## amorphous In-Ga oxide (In:Ga = 1:5), Ga atom (bonded to 5 O; 3.59 Å from the defect) at an O vacancy (charge 0; the missing O was bonded to 3 Ga; nearest metals Ga at 1.4 Å, Ga at 1.7 Å, Ga at 2.1 Å, Ga at 3.1 Å and Ga at 3.6 Å)
LAK on r2SCAN geometries results
remark: such values missed their lab check; a learned potential made the glass
nuclear quadrupole coupling constant C_Q of ⁷¹Ga: 22.6 MHz

## Ga-Zn-O in the amorphous phase (Ga:Zn at. ratio 2:1), Ga atom (bonded to 4 O; 3.91 Å from the defect) at an O vacancy holding one H (charge +1; as H on metal; the missing O was bonded to 2 Ga and 1 Zn; nearest metals Ga at 1.9 Å, Zn at 2.0 Å, Ga at 2.5 Å, Ga at 2.5 Å and Zn at 3.5 Å)
r²SCAN results
remark: such values missed their lab check; a learned potential made the glass; includes a lasting rearrangement of the glass
nuclear quadrupole coupling constant C_Q of ⁷¹Ga: -9.5 MHz
EFG tensor asymmetry: 0.44

## Ga-Zn-O in the amorphous phase (Ga:Zn at. ratio 5:1), Ga atom (bonded to 5 O at 1.89 to 1.99 Å), sample 4, generated by quenching, no defect introduced
r²SCAN results
remark: such values missed their lab check; a learned potential made the glass
nuclear quadrupole coupling constant C_Q of ⁷¹Ga: 8.6 MHz
EFG tensor asymmetry: 0.65

## amorphous Ga2O3, Ga atom (bonded to 4 O; 3.81 Å from the defect) at an O vacancy holding one H (charge +1; as H on metal; the missing O was bonded to 3 Ga; nearest metals Ga at 1.9 Å, Ga at 2.0 Å, Ga at 2.4 Å, Ga at 2.8 Å and Ga at 3.6 Å)
r²SCAN results
remark: such values missed their lab check; a learned potential made the glass
nuclear quadrupole coupling constant C_Q of ⁷¹Ga: 28.2 MHz
EFG tensor asymmetry: 0.71

## In-Ga-O in the amorphous phase (In:Ga at. ratio 1:2), Ga atom (bonded to 5 O; 2.64 Å from the defect) at interstitial H (charge +1; as a hydroxyl; nearest metals Ga at 2.6 Å, Ga at 2.6 Å, Ga at 2.7 Å, Ga at 3.1 Å and In at 3.3 Å)
LAK on r2SCAN geometries results
remark: such values missed their lab check; a learned potential made the glass; includes a lasting rearrangement of the glass
nuclear quadrupole coupling constant C_Q of ⁷¹Ga: -13.2 MHz